compound	case	theory	remark	result
ZnS (wurtzite), Mg content 50% of cation sites	stress-free, one quasi-random Zn24Mg24S48 cell	DFT-LDA	not checked against measurements	ε⊥(0) relative to c at fixed strain 7.55; c-axis static dielectric constant, strain-clamped 8.06; in-plane optical dielectric constant (perpendicular to c) 5.06; high-frequency dielectric constant parallel to the c axis 5.17
wurtzite ZnO with S on 8.33% of the anion sites	stress-free, Zn48O44S4 cell	r2SCAN+rVV10	not checked against measurements	ε⊥(0) relative to c at fixed strain 8.93; c-axis static dielectric constant, strain-clamped 9.86
ZnS (wurtzite), Cd content 16.7% of cation sites	stress-free, one quasi-random Zn40Cd8S48 cell	r2SCAN meta-GGA	not checked against measurements	ε⊥(0) relative to c at fixed strain 8.43; c-axis static dielectric constant, strain-clamped 8.96; in-plane optical dielectric constant (perpendicular to c) 5.37; high-frequency dielectric constant parallel to the c axis 5.47